DFT results

With PBE0, we obtain for Sc3InGa2N6 in P2/m (remark: doubtful: it includes the strain energy of another functional's geometry) an alloy formation enthalpy from the P2/m parent compounds ScInN2 and ScGaN2 of 31.45 meV/atom.